* Ge2SeTe (space group P21/m), sheet, 1 layer: rev-vdW-DF2 EA 3.86 eV
* CHf2N (space group P4/mmm), (110) facet, t_film = 9.1 Å: AM05 work function Φ 2.92 eV
* GaN2Sc (space group Pmc2_1), (010) facet, t_film = 5.9 Å: DFT (PBEsol) valence band maximum below the vacuum level 3.83 eV
* CoGePtSi (space group Pmc2_1), (010) facet, t_film = 6.0 Å: optB88-vdW density of states N(E) averaged over approximately EF ± 0.2 eV 0.547 states/eV per atom
* Si6Ta2Zr (space group C222), (001) facet, t_film = 20.1 Å: DFT (r2SCAN) density of states N(E) averaged over approximately EF ± 0.2 eV 0.347 states/eV per atom
* GeO4Si (space group P2/c), (001) facet, t_film = 9.3 Å: DFT (PBE) EA 4.31 eV
* InAlO3 (space group R3m), (11-20) surface, 8.2 Å film: DFT (r2SCAN) EA 4.78 eV
* AlLaO3 (space group I4/mcm), Ge-on-Al substitution (GeAl), 1 in every 8 substituted: DFT (r2SCAN) (remark: doubtful: it includes the strain energy of another functional's geometry) energy of substitution 6.78 eV